Computed values

Ca2H3Cl (space group No. 164) | r2SCAN shifted to the HSE06 gap | computed absorption edge offset above Eg: 0.33 eV | photon energy hν at the 10 per micron onset of direct absorption: 3.21 eV | linear absorption coefficient (direct transitions, 589 nm): 0.00 per μm | ideal solar cell efficiency for a 0.5 μm thick absorber with direct absorption only: 5.8 %
AuPdF6 (space group No. 2) | r2SCAN shifted to the HSE06 gap | computed absorption edge offset above Eg: 0.52 eV | photon energy hν at the 10 per micron onset of direct absorption: 2.35 eV | linear absorption coefficient (direct transitions, 589 nm): 0.00 per μm | ideal solar cell efficiency for a 0.5 μm thick absorber with direct absorption only: 13.0 %